Computed values

formula & space group & case & method & remark & surface energy γ [J/m²] \\
\hline
Sc$_{2}$IrCo & Fm$\bar{3}$m & (110) surface plane, t$_{film}$ = 11.1 Å & DFT (LDA) & doubtful: it includes the strain energy of another functional's geometry & 2.14 \\
V$_{2}$Ru$_{2}$Ga & Cmcm & (110) surface plane, t$_{film}$ = 8.9 Å & hybrid DFT (HSE06) & doubtful: it includes the strain energy of another functional's geometry & 2.98 \\
LiCl$_{2}$ & P$\bar{1}$ & (100) surface plane, t$_{film}$ = 7.0 Å & BLYP+D3 & doubtful: it includes the strain energy of another functional's geometry & 0.22 \\
Ba5Sr4 & I4/mmm & (100) surface, 21.5 Å film & HISS & doubtful: it includes the strain energy of another functional's geometry & 0.31 \\
YScPd$_{4}$Sn$_{2}$ & R$\bar{3}$m & (11$\bar{2}$0) surface plane, t$_{film}$ = 4.6 Å & DFT-PBEsol & - & 1.17 \\
CaAuZn$_{3}$ & Cmcm & (110) surface plane, t$_{film}$ = 15.3 Å & SevenNet-0 (machine-learned potential) & - & 0.61 \\
ZrNb$_{2}$Mo & P4/mmm & (110) surface plane, t$_{film}$ = 9.1 Å & DFT (r2SCAN) & - & 2.02 \\
Ba2Pd6AlSb & R-3m & (11-20) surface, 10.3 Å film & r2SCAN+SOC & doubtful: it includes the strain energy of another functional's geometry & 0.88 \\
Heusler ScPd$_{2}$Sn & - & (110) surface plane, t$_{film}$ = 4.6 Å & PET-OMat-S (machine-learned potential) & - & 0.99 \\
RbNa$_{2}$SbO$_{4}$ & I$\bar{4}$2m & (100) surface plane, t$_{film}$ = 5.9 Å & MACE-MPA-0 (machine-learned potential) & - & 0.42 \\
Ca2SnTe3 & Immm & (100) surface, 8.9 Å film & HISS & doubtful: it includes the strain energy of another functional's geometry & 0.46 \\
La$_{3}$PSe$_{2}$ & C2/m & (010) surface plane, t$_{film}$ = 12.7 Å & DFT-PBEsol & - & 1.29 \\